DFT results

Compound  Symmetry  Case  Functional  DOS within ~0.2 eV of EF [states/eV per atom]
TiRu3Al6  Amm2  at 5 GPa  RPBE  0.400
RuCo2Si6  P-3m1  -  DFT (LDA)  0.337